Calculations on the reaction RhCp(CO)2* → Rh(cyclo[CCHCHCHCH])(CO)2* + H* on Rh(211) precovered with 1.7 (Cp) per nm² (slab area 1.78 × 10⁻¹⁴ cm² per cell) with rev-vdW-DF2 (remark: this method missed its lab check on clean surfaces' barriers; the layer rearranges into a higher form than its reference, and a lower one may exist; the search may have missed a lower arrangement of the layer; the barrier may be too low, as DFT didn't follow the whole path; DFT didn't follow the whole path; the saddle is mainly another motion than the bond's breaking) yield an Ea,app (from the gas-phase reactant) of -3.52 eV. With binary-encounter-Bethe (BEB) theory on G0W0 levels//ωB97X-D3(BJ), we obtain for gaseous BS (name: boron monosulfide) (remark: not checked against measurements) an ionization rate constant Kiz for Maxwellian electrons at Te = 2 eV of 1.5e-16 m³/s, an ionization rate constant Kiz for Maxwellian electrons at Te = 3 eV of 1.4e-15 m³/s, an ionization rate constant Kiz for Maxwellian electrons at Te = 5 eV of 9.1e-15 m³/s and an ionization rate constant Kiz for Maxwellian electrons at Te = 10 eV of 4.5e-14 m³/s. With harmonic transition-state theory on RPBE//rev-vdW-DF2, we obtain for the surface reaction HCOOH_ads → HCO_ads + OH_ads on Mo(321) with a F precoverage of 10.8 × 10¹⁴ atoms/cm² (slab area 1.11 × 10⁻¹⁴ cm² per cell) (remark: the reactant is unbound in this method, so this means little) a log10 of the forward rate constant in s⁻¹ at 200 °C of 1.6, a log10 of the forward rate constant in s⁻¹ at 300 °C of 3.4 and a log10 of the forward rate constant in s⁻¹ at 400 °C of 4.6. Calculations on adsorbed atomic O on the (110) surface of cubic RuAl [Pm-3m] (unreconstructed vicinal (5 4 -1) surface, step along [1-11], 10.9 Å terraces, one O per 10.3 Å of step, O at the step bonded to 1 terrace Al, 1 terrace Ru and 1 step-edge Ru) with PBEsol (remark: not checked against measurements; on a coarse k-mesh; may be a saddle) yield a relative energy (lowest-energy step site set to zero) of 0.26 eV. Calculations on CHCHNCH on the Al-terminated (100) surface of NiAl with RPBE//rev-vdW-DF2 (remark: the same calculation in rev-vdW-DF2 missed its lab check) yield a formation energy w.r.t. CH4(g) + NH3(g) + H2(g) of 4.01 eV. With optB88-vdW//rev-vdW-DF2, we obtain for C2H2_ads → CHC_ads + H_ads on aluminum-terminated Ni2Al3(10-11) (remark: the same calculation in rev-vdW-DF2 missed its lab check) a transition-state energy relative to the adsorbed reactant of 1.60 eV and an Ea,app (from the gas-phase reactant) of -1.35 eV. With LAK on r2SCAN geometries, we obtain for an O atom (bonded to 3 In and 1 Ga at 1.90 to 2.56 Å) in amorphous In-Ga oxide (In:Ga = 2:1) (defect-free, quenched sample 3) (remark: such values missed their lab check; a learned potential made the glass) a ¹⁷O C_Q of 2.98 MHz. With RPBE on rescaled rev-vdW-DF2 geometries, we obtain for Ag in place of one Si atom 0.4 Å below the Sc-terminated ScSi(010) surface (axes c < a < b) (remark: the same calculation in rev-vdW-DF2 missed its lab check on pure metals) an E_sub (Ag replacing Si, solid Ag and Si as references) of 1.33 eV and a segregation energy relative to the equivalent site 5.4 Å below the surface (negative if this site is favored) of -0.38 eV.